orthorhombic RbVSe2 in Fddd; r2SCAN (remark: With all its spins parallel, the crystal lies 49 meV per spin above this order in r2SCAN+rVV10, which is far more than in the model. So its spins don't follow the model, and none of these values can be relied on); T_CW -0.64 K